Calculated properties

According to rev-vdW-DF2, Cu(Me-amd) adsorbed on Al/Cu-terminated θ-CuAl2(101) (Me-amd: N,N'-dimethylacetamidinate) has a shortest adsorbate-to-substrate Cu–Al bond distance of 2.40 angstrom, a shortest Cu_ads–Cu_surf distance of 2.60 angstrom, a shortest adsorbate-to-substrate N–Al bond distance of 1.93 angstrom, a longest intra-adsorbate C-N bond length of 1.47 angstrom, an internal C-C bond length of the adsorbate of 1.51 angstrom and a d_Cu–N of the adsorbed species of 1.97 angstrom.